compound, symmetry, method, interband imaginary permittivity ε″ at 3 eV, interband imaginary permittivity ε″ at 5 eV
Ti₂ReHg, No. 123, r²SCAN, 23, 13